formula & symmetry & functional & CBM effective mass [m_e] \\
\hline
O$_2$Zr & Pnma & DFT (r2SCAN) & 1.70 \\